{"compound": "rutile SnO2", "system": "Nb at the Sn position complexed with the Sn vacancy, charge state -3", "method": "DFT-r2SCAN", "remark": "such values missed their lab check, which had only other elements", "initial-state Sn 3d binding-energy shift from the perfect crystal (mean over 2 atoms 4.5 Å from the defect's centre) [eV]": -1.08, "initial-state Sn 3d binding-energy shift from the perfect crystal (one atom 4.6 Å from the defect's centre, the lower in value of 2 sorts there) [eV]": -1.65, "initial-state Sn 3d binding-energy shift from the perfect crystal (one atom 4.6 Å from the defect's centre, the higher in value of 2 sorts there) [eV]": -1.13, "initial-state Sn 3d binding-energy shift from the perfect crystal (one atom 4.9 Å from the defect's centre) [eV]": -0.81}